DFT results

1. CaMg2Se3 (space group Immm): PBEsol minimum optical phonon frequency ω_min at the Γ point (imaginary modes negative) 89.95 cm-1, ⟨ε∞⟩ 6.452, orientationally averaged refractive index in the long-wavelength limit 2.540
2. W2S (space group P4/nmm): BEEF-vdW minimum optical phonon frequency ω_min at the Γ point (imaginary modes negative) 65.26 cm-1
3. HfIr2Ga (space group I4/mmm), -1.6% biaxial strain in the (001) plane: PBEsol minimum optical phonon frequency ω_min at the Γ point (imaginary modes negative) 123.5 cm-1
4. Pb4CdSTe4 (space group R3m): PET-OMat-S (machine-learned potential) minimum optical phonon frequency ω_min at the Γ point (imaginary modes negative) 20.72 cm-1
5. L10 VIr (space group P4/mmm), +0.5% (100) biaxial strain: HSE06 minimum optical phonon frequency ω_min at the Γ point (imaginary modes negative) 173.4 cm-1
6. W3Ir (space group Pm-3n), keeping the Cr3Ir lattice: r2SCAN (remark: doubtful) minimum optical phonon frequency ω_min at the Γ point (imaginary modes negative) 137.8 cm-1
7. InGa3AsSb3 (space group Cm), external pressure of 6 GPa: r2SCAN minimum optical phonon frequency ω_min at the Γ point (imaginary modes negative) 45.98 cm-1
8. CdZn2S3 (space group P31m): r2SCAN minimum optical phonon frequency ω_min at the Γ point (imaginary modes negative) 58.43 cm-1, directionally averaged lattice thermal conductivity κL at 300 K 10.57 W m-1 K-1, lattice thermal conductivity perpendicular to the c axis at 300 K 10.52 W m-1 K-1, c-axis κ_lat at 300 K 10.68 W m-1 K-1, average κL at 300 K (isotopically pure) 11.05 W m-1 K-1
9. NaPVO4 (space group I-4): PBEsol minimum optical phonon frequency ω_min at the Γ point (imaginary modes negative) 85.80 cm-1
10. TiAl2Si (space group Cmcm): PBEsol minimum optical phonon frequency ω_min at the Γ point (imaginary modes negative) 120.5 cm-1, electron-phonon coupling parameter 0.335, electronic mean free path ℓ at 300 K 6.557 nm
11. TaNi6Sn (space group P4/mmm): r2SCAN minimum optical phonon frequency ω_min at the Γ point (imaginary modes negative) 116.6 cm-1
12. beta-oxalic acid: r2SCAN+D3(BJ) minimum optical phonon frequency ω_min at the Γ point (imaginary modes negative) 79.84 cm-1
13. Sc2PBi (space group P63/mmc), external pressure of 2 GPa: r2SCAN minimum optical phonon frequency ω_min at the Γ point (imaginary modes negative) 60.43 cm-1
14. ZrAl3-type Pd3In (space group I4/mmm), -1% uniaxial strain along [001]: PBEsol minimum optical phonon frequency ω_min at the Γ point (imaginary modes negative) 107.3 cm-1
15. AgGaSSe (space group I212121): r2SCAN minimum optical phonon frequency ω_min at the Γ point (imaginary modes negative) 14.67 cm-1
16. FeSi-type RuGe: PBEsol minimum optical phonon frequency ω_min at the Γ point (imaginary modes negative) 118.2 cm-1
17. Bi2O2Se (space group I4/mmm), +3% biaxial strain in the (100) plane: PET-OMat-S (machine-learned potential) minimum optical phonon frequency ω_min at the Γ point (imaginary modes negative) -50.13 cm-1
18. Ti2Sn3S7Se3 (space group P3m1), +1.5% axial strain along [11-20] at fixed cross-section: r2SCAN+D3(BJ) minimum optical phonon frequency ω_min at the Γ point (imaginary modes negative) 14.61 cm-1
19. Pb2CdI6 (space group P-31m): PET-OMAD-S+D3(BJ) (machine-learned potential) minimum optical phonon frequency ω_min at the Γ point (imaginary modes negative) 11.66 cm-1
20. ReRu2 (space group P63/mmc): PBEsol minimum optical phonon frequency ω_min at the Γ point (imaginary modes negative) 74.54 cm-1, phonon-limited in-plane resistivity ρab at 300 K 8.482 micro-ohm cm, phonon-limited electrical resistivity ρc at 300 K 9.047 micro-ohm cm, electron-phonon coupling parameter 0.418, electronic mean free path ℓ at 300 K 8.643 nm
21. Hf5Pt3 (space group P-4m2), uniaxial strain ε = +3% along [001]: PET-MAD-S 1.6 (machine-learned potential) minimum optical phonon frequency ω_min at the Γ point (imaginary modes negative) 56.18 cm-1
22. CuSnBi (space group F-43m): LDA minimum optical phonon frequency ω_min at the Γ point (imaginary modes negative) 91.70 cm-1
23. Sr2ZnO2ClBr (space group I4mm): r2SCAN+D3(BJ) minimum optical phonon frequency ω_min at the Γ point (imaginary modes negative) 85.50 cm-1, ⟨ε∞⟩ 3.659, orientationally averaged refractive index in the long-wavelength limit 1.913, Δn (ne − no) 0.003
24. LaInAl3 (space group I4mm): HSE06 minimum optical phonon frequency ω_min at the Γ point (imaginary modes negative) 61.44 cm-1